defect chalcopyrite ZnIn₂Se₄ was studied in optB86b-vdW, where its magnetic moment equals 0.00 μ_B/atom.